Computed values

Within PBEsol, Ni3Si (Pm-3m) (r2SCAN structure) is found to have a ρ₀λ figure of merit in the constant-mean-free-path approximation of 26.4 ×10⁻¹⁶ Ω m². Within r2SCAN+rVV10, the antipolar Pbca phase of ZrO2 with Y and Nb substituted on 6.25% and 6.25% of the cation sites, respectively (lattice-matched to the polar phase's (001) plane under -2% biaxial strain, own minimum-energy orientation, cation disorder from a single Zr28Y2Nb2O64 SQS) (remark: not checked against measurements) is found to have a total energy difference with respect to the Pca2_1 ferroelectric film of -41.3 meV per formula unit. The reaction SiH2Cl2(g) → SiH2Cl* + Cl* (dissociative adsorption) at the two atoms of one dimer (bare Si and bare Si) on H-terminated Si(001)-(2×1) apart from the reaction site, with one As atom in the nearest equivalent top-layer site not bonded to the reaction site (no As–H bond, A = 2.36 nm²) was studied in transition-state theory on r2SCAN+rVV10 (remark: this method missed its lab check on barriers), where its log10 of the rate in s⁻¹ per unoccupied site for gas-phase reactant at 1 Torr crossing the barrier at 400 °C equals 3.3, its log10 of the rate in s⁻¹ per unoccupied site for gas-phase reactant at 1 Torr crossing the barrier at 600 °C equals 2.9, its log10 of the rate in s⁻¹ per unoccupied site for gas-phase reactant at 1 Torr crossing the barrier at 800 °C equals 2.6, its log10 of the rate in s⁻¹ per unoccupied site for gas-phase reactant at 1 Torr crossing the barrier at 1000 °C equals 2.5, its log10 of the rate coefficient in s⁻¹ for crossing the barrier out of the adsorbed state at 400 °C equals 11.4 and its log10 of the rate coefficient in s⁻¹ for crossing the barrier out of the adsorbed state at 600 °C equals 11.5. polar orthorhombic HfO2 (space group 29) with cation-site Ba at 9.38% and compensating O vacancies on 4.69% of the O sublattice (stress-free, one Hf29Ba3O61 SQS, monodomain, 1 = long axis, 3 = polarization direction with fluorite as the nonpolar reference) was studied in HSE06 (remark: not checked against measurements; a more distorted form of the stress-free polar phase is lower), where its stiffness coefficient C11 equals 271 GPa, its stiffness coefficient C22 equals 308 GPa, its stiffness coefficient C33 equals 300 GPa, its stiffness coefficient C23 equals 92 GPa, its stiffness coefficient C13 equals 68 GPa and its stiffness coefficient C12 equals 96 GPa. Within r2SCAN, (110) cleavage of CaF2 (Fm-3m) (CaF2-type, interlayer spacing of 1.92 Å at the cleavage plane, mixed Ca–F termination on both faces) is found to have a rigid decohesion energy at an opening of 0.15 Å of 0.061 J/m2, a rigid decohesion energy at an opening of 0.3 Å of 0.203 J/m2, a rigid decohesion energy at an opening of 0.45 Å of 0.378 J/m2, a rigid decohesion energy at an opening of 0.49 Å of 0.427 J/m2, a rigid decohesion energy at an opening of 0.6 Å of 0.562 J/m2 and a rigid decohesion energy at an opening of 0.8 Å of 0.791 J/m2. Within PBEsol (partly with r2SCAN force constants) + T-matrix, the point defect Ge_Si in diamond cubic Si (neutral charge state) (remark: not checked against measurements) is found to have a resonance frequency for phonon scattering of 3.0 THz. N on O's site in amorphous InGaZnO4 (cooled at 270 K/ps) (charge +1, as N bonded to an O, with O bonded to Ga at 1.85 Å, Ga at 2.04 Å, and N bonded to Zn at 1.96 Å, Zn at 1.98 Å, Zn at 2.00 Å) was studied in r2SCAN (remark: a learned potential made the glass), where its O-N bond length equals 1.511 Å, its highest harmonic wavenumber of the defect with the host atoms frozen equals 799 cm^-1, its Bader charge q_Bader of that O equals -0.92 e and its Bader charge q_Bader of that N equals -0.84 e. Within r2SCAN+rVV10, the reaction N-H* + Mo(NtBu)2(NMe2)2 → N-Mo(NtBu)2(NMe2)* + HNMe2 (Mo(NtBu)2(NMe2)2 = bis(tert-butylimido)bis(dimethylamido)molybdenum) on a-Si3N4 with 4.3 NH2/nm² and 4.3 NH/nm² (2.33 nm² surface unit cell) (remark: not checked against measurements; its edge-sharing tetrahedra may be unusually reactive; one patch of a glass that a learned potential made; the slab has a lower form) is found to have an E(separated products) − E(separated reactants) of -0.75 eV. Within HSE06 + transition-state theory with a kT/h prefactor, a dangling bond of N3≡Si• type near the Si3N4 interface with both polar faces of Al0.25Ga0.75N (5.1 Å into the amorphous Si3N4 from interface 2, the N face, (000-1), of Al0.25Ga0.75N against Si3N4, total charge 0, reaction: Si-H + HF → Si-F + H2) (remark: one path at one site in one model; not checked against measurements) is found to have a decadic logarithm of the forward rate constant in 1/s, corrected for zero-point energy, at 125 °C of -7.5, a decadic logarithm of the forward rate constant in 1/s, corrected for zero-point energy, at 400 °C of 1.1, a zero-point-corrected log10 of the reverse reaction rate in s⁻¹ at 125 °C of 4.5 and a zero-point-corrected log10 of the reverse reaction rate in s⁻¹ at 400 °C of 8.2. the step in which adsorbed CH3CH2C(O)CHCHCHC and adsorbed O react to give adsorbed CH3CH2C(O)CHCCHC and adsorbed OH on Ru(0001) was studied in rev-vdW-DF2 (remark: not checked against measurements), where its energy change of the surface reaction, each species adsorbed on its own equals 0.47 eV. the gas-phase dissociative ionization e⁻ + WOBr2 → WOBr + Br⁺ + 2 e⁻ was studied in ωB97M-V//ωB97X-D3(BJ) (remark: not checked against measurements; a ground state's spin is unsure), where its reaction threshold energy from thermochemistry at 0 K equals 15.70 eV. Within HSE06 (partly with r2SCAN force constants) + T-matrix and Boltzmann transport, the point defect Au_Si in 4H-SiC (4H polytype, neutral defect on the hexagonal Si site with 3 unpaired electrons, orientational average) (remark: the same calculation in r2SCAN missed its lab check; leaves out scattering by the defect's spin or reorientation; from a small supercell, whose images affect the defect strongly) is found to have a critical defect concentration for a 10% drop in κL at 300 K of 1.7e+18 per cm³ and a critical defect concentration for a 50% drop in κL at 300 K of 3.2e+19 per cm³. Within optB88-vdW//rev-vdW-DF2, SiBr2Cl(a) → SiBr2(a) + Cl(a) on the Si-terminated (112) face of the tetragonal polymorph of WSi2 (remark: not checked against measurements) is found to have an energy change of the surface reaction, each species adsorbed on its own of -0.38 eV. Within PBEsol, manganese hopping between interstitial positions in wurtzite AlN (path: the lowest for long-range travel within one plane, charge +2) (remark: not checked against measurements) is found to have a migration barrier Em of 1.18 eV and a volume of migration, defined as +∂Em/∂p of 2.5 Å^3. Si2H6_ads on tungsten (110) was studied in detailed balance with unit sticking on rev-vdW-DF2 (remark: this method missed its lab check on binding energies; an adsorbate has partly split), where its base-10 logarithm of the desorption rate constant in s⁻¹ at 200 °C equals -32.5, its base-10 logarithm of the desorption rate constant in s⁻¹ at 300 °C equals -23.7 and its base-10 logarithm of the desorption rate constant in s⁻¹ at 400 °C equals -17.6. Ge (Fd-3m) substitutionally doped with 1.4×10²¹ cm⁻³ B (3.12 at.%) (regular array of uncharged dopant atoms, r2SCAN-optimized cell of the undoped host, site point group -43m) was studied in r2SCAN (remark: not checked against measurements), where its average distance from B to its nearest neighbors equals 2.164 Å, its deviation of the boron position from the ideal site equals 0.00 Å and its average first-nearest-neighbor (1NN) distance at the host site prior to substitution equals 2.458 Å. The etch step SF4(g) → F (on 1 Mg) + SF3 (on 2 Mg and 1 O) (SF4 breaking its S-F bond) on pristine MgO(100) (1.41 nm² supercell) was studied in HSE06-D3(BJ)//r2SCAN+rVV10 (remark: the saddle covers only a later part of the step), where its computed electronic band gap of the thin slab in the transition structure, with surface states included equals 4.65 eV. O* on Mo(110) with 1.7 pre-adsorbed (CH3)3CN* per nm² (1.75 nm² surface supercell) was studied in RPBE//rev-vdW-DF2 (remark: the same calculation in rev-vdW-DF2 missed its lab check on clean surfaces), where its formation energy referenced to gas-phase H2O and H2 equals -1.48 eV. Within r2SCAN, P42/mnm SnO2 containing 5.7×10²⁰ Nb atoms/cm³ in place of 2.08% of the Sn atoms (periodic neutral impurities, r2SCAN lattice of the undoped host) (remark: the same calculation in HSE06 missed its lab check; dopant states pin the Fermi level, so the carrier count is an estimate) is found to have a spin-orbit-induced relative change in m*_opt of the undoped host at equivalent rigid-band electron doping of 0.0 %. 5-atom Cu nucleus on an Ag(111) substrate (unreacted with the surface) was studied in PBEsol (remark: the same calculation in r2SCAN+rVV10 missed its lab check), where its energy of the heaped or upright form less the flat-lying form equals 0.28 eV. Within harmonic transition-state theory on RPBE//rev-vdW-DF2, the reaction AlH2(Cp)* → AlH2* + (Cp)* on Al-terminated Al3Ti(110) (remark: the saddle is mainly another motion than the bond's breaking) is found to have a log10 of the forward rate coefficient in s⁻¹ at 200 °C of 5.1, a log10 of the forward rate coefficient in s⁻¹ at 300 °C of 6.6, a log10 of the forward rate coefficient in s⁻¹ at 400 °C of 7.6, a 300 °C reverse rate constant per site at unit coverages, log10(k/s⁻¹) of 9.4 and a log10 of the reactive uptake coefficient per gas-surface collision at T = 300 °C of -0.5. Within r2SCAN, a single Cl-for-O substitution in an amorphous oxide with cation composition In:Ga:Zn = 3:2:1 (charge -1, as a chloride ion, with two electrons trapped near it, with Cl bonded to Ga at 2.29 Å, Zn at 2.36 Å, In at 2.89 Å) (remark: a learned potential made the glass; in a larger cell the conduction band may take its electrons) is found to have a highest harmonic wavenumber of the defect with the host atoms frozen of 299 cm^-1 and a Bader charge q_Bader of that Cl of -0.66 e. monoclinic P21/c ZrO2 with 6.25% cation-site Gd doping and 1.56% of O sites vacant for charge compensation (lattice-matched to the polar phase's (001) plane under +2% biaxial strain, own minimum-energy orientation, cation disorder from a single Zr30Gd2O63 SQS) was studied in r2SCAN+rVV10, where its mean Born dynamical charge of Gd equals 3.97 e, its mean Born dynamical charge of Zr equals 5.27 e and its mean Born dynamical charge of O equals -2.64 e. a free pair of neutral rhodium and rhenium atoms (b = 0 trajectory on the lowest electronic state found, as a function of relative translational energy) was studied in scalar-relativistic LDA (remark: not checked against measurements; lacks spin-orbit coupling, which matters here), where its r_min(E = 1 eV) equals 1.670 Å, its r_min(E = 3 eV) equals 1.625 Å, its r_min(E = 10 eV) equals 1.521 Å, its r_min(E = 30 eV) equals 1.370 Å and its r_min(E = 100 eV) equals 1.159 Å.